DFT results

formula; space group; method; remark; net magnetization [Bohr magnetons per atom]
FeAlPb intermetallic; No. 107; r2SCAN meta-GGA; doubtful: two programs disagree under PBEsol; 0.8